* V2Ru5Si (Pbam): r2SCAN nearest-neighbour Ru–Si distance 2.43 Å, nearest-neighbour V–Ru distance 2.49 Å